Q: What does rev-vdW-DF2 give for GeTiO3 in R-3 (-3% biaxial strain in the (0001) plane)?
A: The V/N is 13.7 Å³/atom.